Calculated properties

Task: estimate the vdW-DF-cx result for the In1 Y2 Zn1(110) surface (P4/mmm) (12.7 Å film).
Answer: work function Φ 3.76 eV